Relaxed structures from a DFT study of interstitial F at the Ga core of the perfect 60° dislocation in GaAs (F-43m)

They can include metastable forms and reference structures, such as a clean host or a free molecule. Learned potentials proposed many of the starting structures, and made any amorphous part.

The defect in the dipole's cell (As288FGa288, charge -1), relaxed in r2SCAN:
577
Lattice="18.9511 -19.7375 -0.8986 22.6495 19.7375 0.508 0 0 16.0337" pbc="T T T"
As 24.84 -0.439 -0.229
As 23.015 -3.71 0.007
Ga 18.337 -2.881 -0.006
Ga 25.326 -2.882 0.024
Ga 23.179 -6.173 0.137
As 16.1 -3.753 0.082
As 30.256 -3.545 0.099
As 20.647 -16.864 0.208
Ga 23.024 -16.032 0.204
As 23.186 -13.567 0.233
Ga 25.548 -12.778 0.248
As 25.594 -10.292 0.226
Ga 20.928 -9.452 0.219
As 20.872 -6.992 0.158
As 27.923 -6.959 0.199
Ga 16.267 -6.193 0.219
Ga 30.252 -6.041 0.236
Ga 16.143 -16.019 0.266
As 16.286 -13.568 0.324
Ga 18.587 -12.736 0.263
As 18.625 -10.282 0.263
Ga 27.936 -9.461 0.265
Ga 14.068 -9.478 0.383
As 14.011 -7.056 0.387
Ga 11.644 -3.018 0.414
As 11.139 -0.643 0.381
As 11.784 -10.285 0.509
Ga 9.472 -6.368 0.619
As 7.159 -7.049 0.723
As 9.469 -3.986 0.742
Ga 32.677 -2.569 0.744
As 40.431 -0.437 0.662
As 33.635 -0.23 0.728
Ga 35.982 0.497 0.673
As 36.489 2.908 0.837
Ga 5.165 -2.858 0.874
Ga 1.198 0.437 1.046
Ga 32.136 3.97 1.011
Ga 34.443 7.046 0.959
As 5.709 -0.442 1.071
Ga 8.134 0.329 1.064
As 8.824 2.741 1.135
As 29.914 3.074 1.122
As 32.13 6.361 1.057
As 11.317 5.999 1.246
Ga 27.567 7.069 1.237
Ga 29.813 10.281 1.162
Ga 11.36 3.449 1.261
As 25.318 6.181 1.349
Ga 13.653 6.924 1.323
As 13.656 9.442 1.271
As 27.523 9.491 1.255
Ga 15.998 10.28 1.345
Ga 22.973 10.279 1.349
As 16.054 12.766 1.348
Ga 25.327 13.586 1.338
Ga 25.458 3.733 1.408
As 18.407 6.152 1.405
Ga 20.714 6.982 1.401
As 20.668 9.443 1.375
As 23.024 12.736 1.379
Ga 18.413 13.565 1.398
As 25.499 16.039 1.418
As 14.448 -0.544 1.541
As 16.257 2.833 1.459
As 23.219 2.856 1.501
Ga 18.56 3.686 1.489
As 18.611 16.029 1.455
Ga 20.985 16.864 1.464
As 21.37 -0.442 1.746
Ga 16.678 0.385 1.664
Ga 23.631 0.414 1.728
As 28.302 -0.377 1.774
As 19.519 -3.717 2.02
Ga 21.796 -2.885 1.981
F 31.464 -1.701 1.993
As 26.624 -3.652 2.06
Ga 14.932 -2.929 2.068
Ga 29.03 -2.791 2.085
Ga 30.328 0.849 2.072
Ga 19.54 -16.026 2.222
Ga 22.039 -12.738 2.238
As 22.09 -10.272 2.226
Ga 24.42 -9.458 2.22
As 17.421 -7.011 2.224
As 24.383 -6.983 2.157
Ga 19.699 -6.171 2.155
Ga 26.707 -6.129 2.179
As 17.209 -16.883 2.258
As 19.711 -13.566 2.26
Ga 15.189 -12.719 2.344
As 29.116 -10.325 2.288
Ga 17.486 -9.456 2.273
As 31.461 -6.888 2.292
As 15.202 -10.287 2.373
Ga 12.868 -6.263 2.409
Ga 33.846 -6.114 2.447
As 12.749 -3.851 2.397
Ga 10.637 -9.52 2.536
As 34.033 -3.64 2.525
As 10.611 -7.121 2.595
Ga 36.45 -2.858 2.572
As 36.988 -0.422 2.68
Ga 39.359 0.418 2.681
Ga 6.07 -6.208 2.752
Ga 8.458 -3.094 2.789
Ga 32.636 0.756 2.755
As 6.156 -3.776 2.853
Ga 35.474 3.811 2.865
As 35.549 6.23 2.943
As 2.272 -0.418 3.045
As 33.19 3.119 2.989
As 9.049 -0.728 3.091
Ga 4.649 0.433 3.074
As 5.207 2.86 3.104
Ga 7.654 3.617 3.134
Ga 28.78 3.879 3.142
Ga 30.996 7.115 3.085
As 30.963 9.518 3.144
As 7.76 6.107 3.158
As 28.723 6.293 3.218
Ga 10.14 6.888 3.229
As 12.671 2.704 3.304
As 24.113 9.452 3.345
Ga 12.485 10.326 3.252
Ga 26.394 10.303 3.275
As 26.423 12.739 3.326
Ga 13.148 0.234 3.423
As 26.61 2.899 3.416
Ga 14.992 3.636 3.419
As 14.881 6.121 3.351
As 21.886 6.157 3.409
Ga 17.208 6.969 3.395
Ga 24.166 7.002 3.357
As 17.177 9.446 3.359
Ga 19.506 10.266 3.379
As 19.566 12.732 3.397
Ga 21.895 13.564 3.394
Ga 24.426 16.887 3.438
As 19.771 2.856 3.518
Ga 22.047 3.7 3.489
As 22.091 16.023 3.459
As 17.903 -0.446 3.716
Ga 20.165 0.409 3.708
Ga 27.058 0.476 3.707
As 24.83 -0.442 3.775
As 23.012 -3.712 4.016
Ga 18.337 -2.881 4.002
Ga 25.323 -2.884 4.003
Ga 23.177 -6.176 4.144
As 16.1 -3.753 4.09
As 20.65 -16.862 4.218
Ga 23.027 -16.029 4.213
As 23.19 -13.563 4.242
As 25.604 -10.282 4.235
Ga 20.926 -9.455 4.228
As 20.871 -6.995 4.168
As 27.949 -6.933 4.206
Ga 16.267 -6.193 4.228
As 30.328 -3.483 4.206
Ga 16.126 -16.037 4.274
As 16.278 -13.581 4.333
Ga 25.553 -12.771 4.256
Ga 18.581 -12.743 4.272
As 18.623 -10.286 4.272
Ga 27.949 -9.445 4.272
Ga 30.292 -6.011 4.283
Ga 14.069 -9.477 4.393
As 14.011 -7.055 4.396
Ga 11.643 -3.018 4.422
As 11.139 -0.643 4.389
As 11.784 -10.283 4.519
Ga 32.855 -2.746 4.489
Ga 9.471 -6.369 4.627
As 7.158 -7.049 4.731
As 40.436 -0.437 4.674
As 33.511 -0.318 4.729
Ga 35.914 0.441 4.694
As 9.468 -3.986 4.75
As 36.467 2.869 4.843
Ga 5.165 -2.858 4.882
Ga 32.144 3.98 5.016
Ga 34.445 7.049 4.968
As 5.709 -0.442 5.08
Ga 8.134 0.329 5.072
Ga 1.202 0.439 5.056
As 8.825 2.741 5.143
As 29.91 3.109 5.147
As 32.131 6.369 5.07
Ga 27.568 7.065 5.239
Ga 29.812 10.28 5.17
Ga 11.361 3.449 5.27
As 11.317 5.999 5.255
Ga 13.653 6.924 5.33
As 13.656 9.443 5.277
As 27.523 9.488 5.261
Ga 25.328 13.585 5.347
Ga 25.457 3.732 5.412
As 18.407 6.152 5.413
As 25.318 6.18 5.357
Ga 20.714 6.981 5.409
As 20.668 9.443 5.383
Ga 16 10.275 5.357
Ga 22.973 10.278 5.357
As 23.024 12.736 5.388
As 16.056 12.762 5.36
Ga 18.416 13.562 5.404
As 25.499 16.038 5.427
As 14.448 -0.544 5.549
As 16.257 2.833 5.467
As 23.218 2.856 5.508
Ga 18.56 3.686 5.497
As 18.621 16.026 5.47
Ga 20.994 16.863 5.477
Ga 16.678 0.385 5.672
Ga 23.629 0.414 5.734
As 21.369 -0.442 5.755
As 28.285 -0.372 5.773
As 19.519 -3.718 6.029
Ga 21.795 -2.885 5.989
As 26.597 -3.664 6.064
Ga 14.931 -2.929 6.076
Ga 28.948 -2.796 6.122
Ga 30.282 0.895 6.057
Ga 19.539 -16.026 6.229
Ga 22.04 -12.737 6.247
As 22.092 -10.272 6.234
Ga 24.422 -9.456 6.228
As 17.419 -7.014 6.232
As 24.386 -6.981 6.164
Ga 19.697 -6.173 6.163
Ga 26.715 -6.143 6.187
As 17.204 -16.884 6.266
As 19.711 -13.566 6.269
As 29.119 -10.322 6.297
Ga 17.483 -9.46 6.281
As 31.478 -6.899 6.314
Ga 15.182 -12.729 6.351
As 15.198 -10.294 6.381
Ga 12.868 -6.263 6.418
As 12.748 -3.85 6.405
Ga 10.637 -9.518 6.545
Ga 33.853 -6.114 6.464
As 34.007 -3.629 6.518
As 10.611 -7.12 6.604
Ga 36.442 -2.863 6.581
As 36.975 -0.431 6.69
Ga 39.354 0.418 6.684
Ga 6.069 -6.208 6.76
Ga 8.457 -3.094 6.797
Ga 32.587 0.727 6.774
As 6.155 -3.776 6.861
Ga 35.466 3.789 6.866
As 35.54 6.213 6.949
As 33.175 3.087 6.986
As 9.05 -0.728 7.099
As 2.274 -0.418 7.054
Ga 4.651 0.434 7.083
As 5.208 2.861 7.113
Ga 7.655 3.618 7.142
Ga 30.995 7.12 7.096
Ga 28.769 3.899 7.167
As 7.761 6.109 7.166
As 28.719 6.308 7.231
Ga 10.141 6.889 7.238
As 30.962 9.522 7.153
As 12.672 2.704 7.313
Ga 12.491 10.314 7.265
Ga 26.394 10.299 7.283
As 26.423 12.737 7.334
Ga 13.149 0.234 7.432
As 26.606 2.905 7.426
Ga 14.993 3.635 7.428
As 14.881 6.121 7.359
As 21.886 6.157 7.418
Ga 17.209 6.967 7.405
Ga 24.166 7.001 7.365
As 17.178 9.444 7.37
As 24.112 9.451 7.354
Ga 19.507 10.265 7.388
As 19.566 12.731 7.406
Ga 21.896 13.562 7.402
Ga 24.429 16.887 7.448
As 19.771 2.857 7.527
Ga 22.047 3.7 7.497
As 22.095 16.021 7.471
As 17.903 -0.447 7.724
Ga 20.164 0.409 7.718
Ga 27.058 0.486 7.725
As 24.831 -0.437 7.784
As 23.013 -3.711 8.024
Ga 18.334 -2.881 8.009
Ga 25.322 -2.877 8.024
As 16.098 -3.754 8.098
As 20.649 -16.863 8.225
Ga 23.027 -16.028 8.221
As 23.191 -13.561 8.25
As 25.607 -10.278 8.243
Ga 20.926 -9.455 8.235
As 20.872 -6.994 8.175
As 27.958 -6.924 8.217
Ga 16.265 -6.195 8.236
Ga 23.179 -6.175 8.152
As 30.338 -3.442 8.202
Ga 16.125 -16.038 8.283
As 16.276 -13.582 8.341
Ga 25.555 -12.768 8.264
Ga 18.58 -12.743 8.28
As 18.622 -10.287 8.28
Ga 27.955 -9.442 8.282
Ga 30.303 -5.996 8.284
Ga 14.067 -9.48 8.4
As 14.009 -7.057 8.404
Ga 11.643 -3.017 8.431
As 11.139 -0.642 8.398
As 11.783 -10.287 8.526
Ga 32.883 -2.741 8.523
Ga 9.471 -6.367 8.636
As 7.158 -7.047 8.74
As 40.429 -0.438 8.68
As 33.506 -0.315 8.747
Ga 35.917 0.443 8.706
As 9.469 -3.985 8.759
Ga 5.165 -2.858 8.892
As 36.463 2.869 8.852
Ga 32.142 3.968 9.021
Ga 34.444 7.044 8.975
As 5.712 -0.443 9.088
Ga 8.136 0.329 9.081
Ga 1.199 0.438 9.063
As 32.131 6.359 9.074
As 8.826 2.741 9.152
As 29.907 3.106 9.157
Ga 29.811 10.284 9.179
Ga 11.361 3.449 9.278
As 11.318 5.999 9.263
Ga 13.655 6.921 9.341
Ga 27.565 7.069 9.255
As 13.659 9.439 9.29
As 27.522 9.491 9.272
Ga 25.456 3.733 9.427
As 18.407 6.153 9.424
As 25.317 6.181 9.367
Ga 20.714 6.981 9.418
As 20.668 9.443 9.393
Ga 16.002 10.274 9.366
Ga 22.973 10.278 9.366
As 23.023 12.735 9.397
As 16.06 12.762 9.374
Ga 18.42 13.559 9.416
Ga 25.327 13.585 9.355
As 25.499 16.037 9.437
As 16.258 2.833 9.475
As 23.217 2.856 9.518
Ga 18.56 3.686 9.506
As 18.615 16.024 9.48
Ga 20.99 16.862 9.485
As 14.449 -0.544 9.558
Ga 16.679 0.385 9.681
Ga 23.63 0.416 9.747
As 21.37 -0.442 9.763
As 28.281 -0.365 9.789
As 19.515 -3.718 10.035
Ga 21.789 -2.885 9.995
As 26.602 -3.66 10.073
Ga 14.933 -2.929 10.085
Ga 28.955 -2.781 10.136
Ga 30.279 0.897 10.078
Ga 19.538 -16.026 10.237
As 22.092 -10.271 10.242
Ga 24.423 -9.456 10.237
As 17.418 -7.014 10.24
As 24.387 -6.98 10.172
Ga 19.696 -6.173 10.17
Ga 26.716 -6.14 10.196
As 17.203 -16.884 10.274
As 19.711 -13.566 10.277
Ga 22.04 -12.737 10.254
As 29.119 -10.322 10.306
Ga 17.482 -9.461 10.289
As 31.476 -6.891 10.321
Ga 15.181 -12.729 10.36
As 15.198 -10.294 10.389
Ga 12.868 -6.263 10.426
As 12.749 -3.851 10.413
Ga 33.853 -6.117 10.477
As 34.006 -3.632 10.545
Ga 10.637 -9.519 10.552
As 10.611 -7.12 10.612
Ga 36.444 -2.863 10.595
As 36.97 -0.43 10.703
Ga 39.352 0.418 10.693
Ga 6.07 -6.207 10.769
Ga 8.458 -3.094 10.806
Ga 32.582 0.731 10.799
As 6.156 -3.776 10.87
Ga 35.466 3.79 10.877
As 33.174 3.09 10.995
As 35.54 6.214 10.958
As 9.05 -0.728 11.108
As 2.275 -0.419 11.059
Ga 4.651 0.433 11.089
As 5.208 2.861 11.12
Ga 30.994 7.119 11.1
Ga 7.656 3.618 11.15
Ga 28.772 3.892 11.187
As 7.762 6.109 11.174
As 28.721 6.303 11.241
Ga 10.142 6.888 11.246
As 30.962 9.521 11.159
As 12.672 2.703 11.321
Ga 12.489 10.318 11.271
Ga 26.392 10.304 11.292
As 26.422 12.74 11.342
Ga 13.149 0.233 11.44
As 26.606 2.904 11.439
Ga 14.994 3.633 11.436
As 14.883 6.118 11.367
As 21.885 6.157 11.427
Ga 17.208 6.97 11.415
Ga 24.165 7.002 11.375
As 17.177 9.449 11.383
As 24.112 9.452 11.363
Ga 19.507 10.267 11.398
As 19.564 12.732 11.42
Ga 21.894 13.563 11.412
As 19.771 2.856 11.535
Ga 22.047 3.7 11.508
As 22.088 16.022 11.481
Ga 24.425 16.886 11.457
As 17.904 -0.446 11.733
Ga 20.166 0.408 11.727
As 24.832 -0.436 11.795
Ga 27.062 0.486 11.754
As 23.003 -3.713 12.026
Ga 18.337 -2.881 12.019
Ga 25.307 -2.879 12.027
As 16.1 -3.754 12.107
As 20.65 -16.863 12.232
Ga 23.028 -16.029 12.228
Ga 20.925 -9.456 12.243
As 20.869 -6.995 12.182
As 27.954 -6.927 12.225
Ga 16.267 -6.194 12.244
Ga 23.175 -6.176 12.159
As 30.332 -3.442 12.205
Ga 16.127 -16.036 12.293
As 16.277 -13.58 12.35
As 23.191 -13.562 12.257
Ga 25.554 -12.769 12.273
Ga 18.58 -12.743 12.288
As 18.622 -10.287 12.288
As 25.606 -10.28 12.251
Ga 27.953 -9.444 12.292
Ga 30.298 -5.995 12.294
Ga 14.068 -9.478 12.408
As 14.01 -7.056 12.412
Ga 11.644 -3.018 12.439
As 11.14 -0.643 12.406
As 11.783 -10.285 12.533
Ga 9.472 -6.368 12.644
Ga 32.893 -2.751 12.574
As 7.159 -7.048 12.748
As 40.438 -0.44 12.682
Ga 35.92 0.446 12.725
As 9.469 -3.986 12.767
As 33.508 -0.312 12.762
Ga 5.166 -2.858 12.899
As 36.466 2.873 12.862
Ga 32.135 3.977 13.026
Ga 34.443 7.046 12.983
As 5.709 -0.442 13.096
Ga 8.134 0.329 13.089
Ga 1.203 0.438 13.068
As 32.128 6.366 13.08
As 8.825 2.74 13.16
As 29.911 3.088 13.172
Ga 29.812 10.281 13.187
Ga 11.361 3.449 13.286
As 11.317 5.998 13.271
Ga 13.655 6.92 13.346
Ga 27.564 7.073 13.26
As 13.659 9.437 13.294
As 27.521 9.494 13.279
Ga 25.457 3.734 13.439
As 18.408 6.152 13.431
As 25.317 6.182 13.375
Ga 20.714 6.981 13.427
As 20.668 9.443 13.401
Ga 15.997 10.286 13.379
Ga 22.973 10.279 13.375
As 23.024 12.736 13.405
As 16.049 12.778 13.398
Ga 18.411 13.566 13.426
Ga 25.327 13.586 13.364
As 25.499 16.038 13.444
As 16.257 2.833 13.484
As 23.218 2.855 13.528
Ga 18.56 3.685 13.514
As 18.598 16.03 13.504
Ga 20.979 16.862 13.497
As 14.449 -0.544 13.566
Ga 16.679 0.385 13.689
As 21.371 -0.442 13.773
As 28.294 -0.376 13.804
Ga 23.632 0.414 13.76
As 19.519 -3.717 14.045
Ga 21.796 -2.884 14.007
As 26.565 -3.672 14.069
Ga 14.933 -2.929 14.093
Ga 28.906 -2.824 14.124
Ga 30.296 0.884 14.13
Ga 19.54 -16.026 14.244
As 22.088 -10.274 14.249
Ga 24.418 -9.461 14.244
As 17.42 -7.012 14.249
As 24.377 -6.987 14.179
Ga 19.698 -6.171 14.18
Ga 26.702 -6.151 14.201
As 17.208 -16.884 14.282
As 19.711 -13.567 14.284
Ga 22.039 -12.739 14.262
As 29.117 -10.326 14.315
Ga 17.484 -9.458 14.298
As 31.476 -6.907 14.32
Ga 15.185 -12.724 14.368
As 15.2 -10.29 14.397
Ga 12.869 -6.263 14.434
As 12.75 -3.85 14.422
Ga 33.835 -6.057 14.493
Ga 10.638 -9.518 14.561
As 10.612 -7.12 14.62
Ga 36.382 -2.863 14.611
As 33.925 -3.572 14.661
As 36.999 -0.437 14.703
Ga 39.365 0.416 14.693
Ga 6.071 -6.208 14.777
Ga 8.458 -3.094 14.814
Ga 32.619 0.754 14.823
As 6.156 -3.776 14.878
Ga 35.471 3.801 14.884
As 33.178 3.117 14.998
As 35.543 6.223 14.965
As 9.049 -0.728 15.116
As 2.272 -0.418 15.069
Ga 4.649 0.433 15.099
As 5.206 2.86 15.129
Ga 30.996 7.119 15.111
Ga 7.654 3.616 15.158
Ga 28.776 3.903 15.191
As 7.76 6.107 15.183
As 28.719 6.311 15.245
As 30.964 9.52 15.168
As 12.671 2.703 15.33
Ga 10.14 6.887 15.254
Ga 12.49 10.313 15.273
Ga 26.394 10.302 15.301
Ga 13.149 0.233 15.448
As 26.612 2.904 15.445
Ga 14.992 3.635 15.445
As 14.881 6.12 15.377
As 21.886 6.157 15.435
Ga 17.208 6.968 15.421
Ga 24.166 7.002 15.384
As 17.178 9.445 15.386
As 24.113 9.453 15.371
Ga 19.506 10.267 15.405
As 19.564 12.733 15.425
As 26.423 12.739 15.351
Ga 21.893 13.563 15.419
As 19.771 2.856 15.544
Ga 22.047 3.7 15.516
As 22.092 16.022 15.486
Ga 24.427 16.887 15.463
As 17.903 -0.446 15.741
Ga 20.165 0.408 15.735
Ga 27.07 0.484 15.761
